{"formula": "Cs2RbMg3H9", "sg": "R-3m, no. 166", "xc": "r²SCAN shifted to the HSE06 gap", "long-wavelength refractive index": 1.79, "electronic part of the relative permittivity (εel)": 3.21, "real part of the complex refractive index at 589 nm": 1.84, "double refraction at long wavelengths": 0.005, "birefringence value (Δn) at λ = 589 nm": 0.006, "Abbe number (νd)": 24}
{"formula": "BaAg2SnTe3S", "sg": "P1", "xc": "r²SCAN+rVV10 shifted to the HSE06 gap", "long-wavelength refractive index": 2.90, "electronic part of the relative permittivity (εel)": 8.41, "real part of the complex refractive index at 589 nm": 3.33, "double refraction at long wavelengths": 0.266, "birefringence value (Δn) at λ = 589 nm": 0.569, "absorption threshold for vertical transitions at α = 1 μm⁻¹ [eV]": 1.48}
{"formula": "Pb6Sb6S17", "sg": "P2_12_12, no. 18", "xc": "r²SCAN shifted to the HSE06 gap", "long-wavelength refractive index": 3.17, "electronic part of the relative permittivity (εel)": 10.1, "real part of the complex refractive index at 589 nm": 3.85, "double refraction at long wavelengths": 0.370, "birefringence value (Δn) at λ = 589 nm": 0.563, "absorption threshold for vertical transitions at α = 1 μm⁻¹ [eV]": 2.09}
{"formula": "CoSi3P3", "sg": "P21", "xc": "r²SCAN shifted to the HSE06 gap", "long-wavelength refractive index": 3.84, "electronic part of the relative permittivity (εel)": 14.8, "real part of the complex refractive index at 589 nm": 4.74, "double refraction at long wavelengths": 0.099, "birefringence value (Δn) at λ = 589 nm": 0.308, "absorption threshold for vertical transitions at α = 1 μm⁻¹ [eV]": 2.15}